DFT results

CuAs₂ [Pca2₁, No. 29], temperature: 600, bands: hse06, carriers: electrons, doping: 19; strained cells' stresses (r2SCAN); longitudinal modulus used as AMSET input 128 GPa
Ag₃Cu₃Ta₂Te₈ [R3m, No. 160], temperature: 600, bands: hse06, carriers: electrons, doping: 19; strained cells' stresses (r2SCAN); longitudinal modulus used as AMSET input 46 GPa
La₃Cu₃Sb₄ [I4̄3d, No. 220], temperature: 300, bands: hse06, carriers: electrons, doping: 19; strained cells' stresses (r2SCAN); longitudinal modulus used as AMSET input 145 GPa
TlBiTeSe [R3m, No. 160], temperature: 300, bands: hse06, carriers: holes, doping: 19; strained cells' stresses (r2SCAN+rVV10); longitudinal modulus used as AMSET input 64 GPa
arsenic telluride (As₂Te₃) [P2₁/c, No. 14], temperature: 300, bands: hse06, carriers: holes, doping: 19; strained cells' stresses (r2SCAN+rVV10); longitudinal modulus used as AMSET input 37 GPa
rhombohedral germanium selenide, temperature: 300, bands: hse06, carriers: holes, doping: 19; strained cells' stresses (r2SCAN+rVV10); longitudinal modulus used as AMSET input 76 GPa
silicon dicarbide (SiC₂) [R3̄m, No. 166], temperature: 900, bands: hse06, carriers: holes, doping: 19; strained cells' stresses (r2SCAN); longitudinal modulus used as AMSET input 104 GPa
Ag₂MgSiTe₄ [I4̄, No. 82], temperature: 900, bands: hse06, carriers: electrons, doping: 19; strained cells' stresses (r2SCAN+rVV10); longitudinal modulus used as AMSET input 64 GPa
BaNb₂Te₄ [Pbcm, No. 57], temperature: 600, bands: hse06, carriers: holes, doping: 19; strained cells' stresses (r2SCAN); longitudinal modulus used as AMSET input 82 GPa
AgCu₂PSe₄ [Pmn2₁, No. 31], temperature: 600, bands: hse06, carriers: holes, doping: 19; strained cells' stresses (r2SCAN); longitudinal modulus used as AMSET input 95 GPa
NaBiTeSe [R3m, No. 160], temperature: 900, bands: hse06, carriers: holes, doping: 19; strained cells' stresses (r2SCAN+rVV10); longitudinal modulus used as AMSET input 65 GPa
Cu2SiTe3 [Cc], temperature: 600, bands: hse06, carriers: electrons, doping: 19; strained cells' stresses (r2SCAN); longitudinal modulus used as AMSET input 96 GPa
Tl2InGaTe4 [P4/nbm], temperature: 600, carriers: electrons, doping: 19; strained cells' stresses (r2SCAN+rVV10); longitudinal modulus used as AMSET input 49 GPa
TlCuHfTe3 [Pnma]; strained cells' stresses (r2SCAN+rVV10); longitudinal modulus used as AMSET input 63 GPa
AgAuSiSe₃ [P2₁/c, No. 14]; strained cells' stresses (r2SCAN+rVV10); longitudinal modulus used as AMSET input 35 GPa
emplectite (BiCuS₂); strained cells' stresses (r2SCAN+rVV10); longitudinal modulus used as AMSET input 96 GPa